compound & system & method & remark & result \\
\hline
bare Ir(111) surface & band of the wag of NH2 bonded to two Ir (the higher in wavenumber of 2 such; one mode per cell) at the reacting site after the step N2H4 → NH2* + NH2* (N2H4 dissociates at its N-N bond), 1.0 nm² cell & rev-vdW-DF2 & such values missed their lab check in r2SCAN+rVV10; the product may have lower forms & harmonic wavenumber 841 cm^-1 \\
OH-terminated amorphous InGaZnO$_{4}$ (6.9 OH nm⁻²) & band of the Si-H stretch of SiH2 bonded to N and O (the higher in wavenumber of 2 such; one mode per cell) at the reacting site before the step O-H* + O-SiH2(NEt2)* → (O)2SiH2* + HNEt2 (earlier: SiH2(NEt2)2 binds at O-H and loses NEt2 as HNEt2), 1.2 nm² cell & PBEsol & such values missed their lab check in r2SCAN+rVV10; one small patch, and a learned potential made the glass & harmonic wavenumber 2134 cm^-1 \\
α-cristobalite SiO$_{2}$(101) surface with 4.9 single silanol groups per nm² & band of the bend of OH bonded to Si and Ta (mixed with the Si-O stretch of OH bonded to Si and Ta; motion of the slab's own bonds; one mode per cell) at the reacting site before the step Ta-O-H* + HfCl4 → Ta-O-HfCl3* + HCl (earlier: TaCl5 binds at O-H and loses Cl as HCl, then H2O replaces the grafted group's Cl with OH, releasing HCl (four times)), 1.6 nm² cell & PBEsol & such values missed their lab check in r2SCAN+rVV10 & harmonic wavenumber 915 cm^-1 \\
otherwise H-covered Si(110) & band of the symmetric Si-H stretch of SiH3 bonded to Si (one mode per cell) at the reacting site after the step Si2H6(g) → SiH3* + SiH3* (at two bonded surface atoms (bare Si and bare Ge)), 1.3 nm² cell & r2SCAN+rVV10 & the product may have lower forms & harmonic wavenumber 2189 cm^-1; anharmonic frequency (Morse estimate) 2111 cm^-1; ν̃_harm with H replaced by ²H 1561 cm^-1 \\
bare Ru(0001) surface & band of the in-plane vibration of H bonded to three Ru (the higher in wavenumber of 2 such; one mode per cell) at the reacting site after the step OMe* → H2C=O* + H* (earlier: OMe is adsorbed alone), 1.0 nm² cell & rev-vdW-DF2 & such values missed their lab check in r2SCAN+rVV10; the product may have lower forms & harmonic wavenumber 833 cm^-1 \\
Ge(100)-(2×1), with one SH and one H on each dimer, and every SH on the same side of the row & band of the bend of SH bonded to Ge and Hf (the lower in wavenumber of 2 such; one mode per cell) at the reacting site after the step S-H* + HfCl4 → S-HfCl3* + HCl, 1.3 nm² cell & PBEsol & the product may have lower forms & harmonic wavenumber 518 cm^-1 \\
hydroxylated α-Al$_{2}$O$_{3}$(0001) (15.3 bridging OH/nm²) & band of the O-H stretch of OH bonded to two Al (one mode per cell) at the reacting site after the step O-SiMe3* + Al2Me6 → O-Al2Me5* + SiMe4 (earlier: SiMe3(NMe2) binds at O-H and loses NMe2 as HNMe2), 1.4 nm² cell & r2SCAN+rVV10 & such values missed their lab check in r2SCAN+rVV10; the product may have lower forms & harmonic wavenumber 3859 cm^-1; anharmonic frequency (Morse estimate) 3672 cm^-1; ν̃_harm with H replaced by ²H 2809 cm^-1 \\
bare Mo(110) surface & band of the antisymmetric deformation of CH3 bonded to Ga and Mo (the higher in wavenumber of 2 such; one mode per cell) at the reacting site after the step GaMe3 → GaMe2* + Me*, 1.1 nm² cell & r2SCAN+rVV10 & such values missed their lab check in r2SCAN+rVV10; the product may have lower forms & harmonic wavenumber 1416 cm^-1; ν̃_harm with H replaced by ²H 1029 cm^-1 \\
β-Si3N4(0001) with 6.0 NH2 and 6.0 NH per nm² & band of the skeletal bend at C bonded to three C and N (mixed with the skeletal bend at Mo bonded to four N; rock of CH3 bonded to C; one mode per cell) at the reacting site after the step N-H* + Mo(NtBu)2(NMe2)2 → N-Mo(NtBu)2(NMe2)* + HNMe2, 1.5 nm² cell & r2SCAN+rVV10 & such values missed their lab check in r2SCAN+rVV10; the product may have lower forms & harmonic wavenumber 466 cm^-1; ν̃_harm with H replaced by ²H 414 cm^-1 \\
bixbyite Y$_{2}$O$_{3}$ & aluminum–fluorine complex (Al$_{Y}$–F$_{O}$), charge -1, C1 symmetry, local vibrational mode: the highest of 2 & RPBE at r2SCAN's lattice & its lab check passed, but had no case like this; the structure may be metastable in r2SCAN & harmonic wavenumber 645 cm^-1 \\
NH$_{2}$/H-terminated AlN(10-10) (one NH$_{2}$ on each surface Al, one H on each surface N) & band of the symmetric N-H stretch of weakly hydrogen-bonded NH2 bonded to Al (2 modes per cell) at the reacting site before the step N-H* + N-Hf(NH2)3* → (N)2Hf(NH2)2* + NH3 (earlier: HfCl4 binds at N-H and loses Cl as HCl, then NH3 replaces the grafted group's Cl with NH2, releasing HCl (three times)), 0.9 nm² cell & rev-vdW-DF2 & - & intensity-weighted band centre (harmonic) 3356 cm^-1 \\
hydroxylated m-HfO$_{2}$(-111) with 2.3 terminal and 2.3 bridging OH groups per nm² & loss peak (mostly the O-H stretch of OH bonded to Hf) in the infrared difference spectrum (after less before, reacting groups only, field normal to the surface, 20 cm-1 line width) of the step O-H* + O-MoO2Cl* → (O)2MoO2* + HCl (earlier: MoO2Cl2 binds at O-H and loses Cl as HCl), 1.3 nm² cell & r2SCAN+rVV10 & such values missed their lab check in r2SCAN+rVV10; other bonds also changed, which the equation doesn't show; the product may have lower forms & harmonic wavenumber 3812 cm^-1 \\